First-principles data

Mg2CuGaSe4 (I-42m), +2.4% uniaxial strain along [110] | PBEsol | lowest zone-center optical phonon frequency (negative if imaginary): 61.56 cm-1
CaAg3Ga2 (Cmmm) | MACE-MPA-0 (machine-learned potential) | lowest zone-center optical phonon frequency (negative if imaginary): 26.55 cm-1
SrPd2As2 (I4/mmm) | PBEsol | lowest zone-center optical phonon frequency (negative if imaginary): 32.40 cm-1
MgBe2ZnS4 (P-42m), +2% biaxial strain in the (001) plane | LDA | lowest zone-center optical phonon frequency (negative if imaginary): 113.5 cm-1
TaV2C2 (R-3m), on the lattice of HfV2C2 | r2SCAN | lowest zone-center optical phonon frequency (negative if imaginary): 149.0 cm-1
Mg2SSe (R-3m), at 5 GPa | PBEsol | lowest zone-center optical phonon frequency (negative if imaginary): 157.3 cm-1 | average lattice thermal conductivity at 300 K: 9.673 W m⁻¹ K⁻¹ | κ_L perpendicular to c at 300 K: 9.428 W m⁻¹ K⁻¹ | phonon thermal conductivity along the c-axis at 300 K: 10.16 W m⁻¹ K⁻¹ | Tr(κ_L)/3 at 300 K with zero isotopic mass variance: 10.12 W m⁻¹ K⁻¹
cubic perovskite BaSiO3 (Pm-3m) | HSE06 (remark: doubtful) | lowest zone-center optical phonon frequency (negative if imaginary): -68.23 cm-1
chalcopyrite AgInTe2, at 1 GPa | PBEsol | lowest zone-center optical phonon frequency (negative if imaginary): 26.93 cm-1
La6AsP3Se2 (C2), +2.4% biaxial strain in the (100) plane | PBEsol | lowest zone-center optical phonon frequency (negative if imaginary): 88.41 cm-1
Pd2CuGa (P4/mmm) | PET-OMat-S (machine-learned potential) | lowest zone-center optical phonon frequency (negative if imaginary): 107.4 cm-1
h-BN (P63/mmc), +4.5% shear strain between [1-100] and [0001] | vdW-DF3-opt2 | lowest zone-center optical phonon frequency (negative if imaginary): 48.93 cm-1
Cd2HgS3 (Cmc21) | PBEsol | lowest zone-center optical phonon frequency (negative if imaginary): 31.38 cm-1 | average lattice thermal conductivity at 300 K: 2.307 W m⁻¹ K⁻¹ | Tr(κ_L)/3 at 300 K with zero isotopic mass variance: 2.332 W m⁻¹ K⁻¹
AgAl4 (R-3m), -1% uniaxial strain along [11-20] | HSE06 | lowest zone-center optical phonon frequency (negative if imaginary): 71.80 cm-1
kotulskite (PdTe) (P63/mmc), +1% biaxial strain in the (0001) plane | PET-OMat-S (machine-learned potential) | lowest zone-center optical phonon frequency (negative if imaginary): 60.46 cm-1
Sc2YAl2N5 (R3m), +3% biaxial strain in the (0001) plane | SOGGA | lowest zone-center optical phonon frequency (negative if imaginary): 110.5 cm-1
ScAl3N4 (P3m1), +1% biaxial strain in the (0001) plane | PBEsol | lowest zone-center optical phonon frequency (negative if imaginary): 126.6 cm-1 | average lattice thermal conductivity at 300 K: 83.57 W m⁻¹ K⁻¹ | κ_L perpendicular to c at 300 K: 104.4 W m⁻¹ K⁻¹ | phonon thermal conductivity along the c-axis at 300 K: 41.88 W m⁻¹ K⁻¹ | Tr(κ_L)/3 at 300 K with zero isotopic mass variance: 83.63 W m⁻¹ K⁻¹
Hf2TiRu3Fe3Ge3 (Imm2) | r2SCAN | lowest zone-center optical phonon frequency (negative if imaginary): 119.4 cm-1
Rb2KAu3Bi2 (R-3m), at 2 GPa | PBEsol | lowest zone-center optical phonon frequency (negative if imaginary): 31.24 cm-1
LiHgBr3 (C2/m), +1% biaxial strain in the (001) plane | r²SCAN+D3(BJ) | lowest zone-center optical phonon frequency (negative if imaginary): 12.01 cm-1
Au2Ag2SnSb (I4mm) | HSE06 | lowest zone-center optical phonon frequency (negative if imaginary): 37.65 cm-1
Sn4SSeTe2 (R3m), +2.4% biaxial strain in the (11-20) plane | PET-OMat-S (machine-learned potential) (remark: doubtful: the cells may differ in a second way, such as a distortion that only some of them made, so their differences needn't come from the stated change) | lowest zone-center optical phonon frequency (negative if imaginary): 30.49 cm-1
HfZrS2Te2 (Cm), +2% biaxial strain in the (100) plane, other dimensions held | r²SCAN+D3(BJ) | lowest zone-center optical phonon frequency (negative if imaginary): 60.00 cm-1
WPtS3Te (P3m1), on the lattice of VPtS3Te | r²SCAN+rVV10 | lowest zone-center optical phonon frequency (negative if imaginary): 23.83 cm-1
ZnAlAsS (R3m), +2% biaxial strain in the (10-10) plane | PBEsol | lowest zone-center optical phonon frequency (negative if imaginary): 70.84 cm-1